Simulation summary

When the etch step (*Si)GeH2Cl + HF(g) + H2O(g) → *SiH + GeH2ClF(g) + H2O(g) (HF breaking the last Ge-Si back bond, with H2O as the proton's relay) on (111) surface of silicon with one H atop every top-layer Si atom (lateral cell area of 1.15 nm²) is calculated with transition-state theory on RPBE//r2SCAN+rVV10 (remark: r2SCAN+rVV10 missed its lab check on barriers), the log10 of the rate constant of crossing the barrier in s⁻¹ (from the adsorbed state, 25 °C) is -21.6 and the log10 of the rate constant of crossing the barrier in s⁻¹ (from the adsorbed state, 250 °C) is -7.7. When the reaction O-H* + O-Si(nPr)Cl2* → (O)2Si(nPr)Cl* + HCl (later ligand exchange; following O-H* + Si(nPr)Cl3 → O-Si(nPr)Cl2* + HCl; the grafted Si is bonded to one O of the surface) on amorphous SiO2 with 4.1 OH/nm² (1.45 nm² slab cell) is calculated with transition-state theory on r2SCAN+rVV10 (remark: this method missed its lab check on barriers; a higher saddle may lie on the way; one patch of a glass that a learned potential made), the log10 of the rate constant of crossing the barrier in s⁻¹ (100 °C) is -4.5, the log10 of the rate constant of crossing the barrier in s⁻¹ (200 °C) is -1.1, the log10 of the rate constant of crossing the barrier in s⁻¹ (300 °C) is 1.1 and the log10 of the rate constant of crossing the barrier in s⁻¹ (400 °C) is 2.6. We ran transition-state theory on rev-vdW-DF2//r2SCAN+rVV10 on the etch step (*Ge)2(*SiH)GeF + HF(g) + H2O(g) → (*Ge)2GeF2 + *SiH2 + H2O(g) (HF breaking the Ge-Si dimer bond, with H2O as the proton's relay) on Si0.5Ge0.5(100)(2×1) with one H per dimer atom (lateral cell area of 1.22 nm²) (remark: r2SCAN+rVV10 missed its lab check on barriers; one random arrangement of the alloy) and found that its log10 of the rate constant of crossing the barrier in s⁻¹ (from the adsorbed state, 25 °C) is -11.1, its log10 of the rate constant of crossing the barrier in s⁻¹ (from the adsorbed state, 250 °C) is -1.3 and its log10 of the rate constant of crossing the barrier in s⁻¹ (from the adsorbed state, 600 °C) is 3.9.